Calculated properties

DFT-PBEsol predicts that K3NaOBr2 [#107] (remark: doubtful: the cell and its end members may not have kept one structure) has an energy of mixing from K4OBr2 and Na4OBr2 in the I4/mmm structure of 38.65 meV/atom.